First-principles data

PBE predicts that VRuS4 [P21/c] (at 5 GPa) has a cell volume per atom of 15 Å^3/atom.
PBE gives CaMgF4 (calcium magnesium fluoride) [Cmmm, #65] (ε_[100] = +2.4%, uniaxial) an εs of 6.